Computed values

crystal, symmetry, method, remark, formation energy [eV/atom]
KBaSb, P63/mmc, LDA, -, -0.82
tetragonal In2YLa5N2, "I4/mmm, #139", SevenNet-0 (machine-learned potential), -, -0.93
rhombohedral ZnCd2Be2Te5, "R3m, #160", r2SCAN, -, -0.45
TiW5Sb2, P-4m2, PBEsol, -, 0.20
hexagonal TiZrOSe, "P-6m2, #187", LDA, doubtful: it includes the strain energy of another functional's geometry, -1.93
cubic Ca4H5F3, "P-43m, #215", r2SCAN, -, -1.99
tetragonal Al2ZnSiN4, "I-42m, #121", r2SCAN, -, -1.29
LaYSc2Au4Ga4, C2/m, r2SCAN+SOC, doubtful: it includes the strain energy of another functional's geometry, -0.89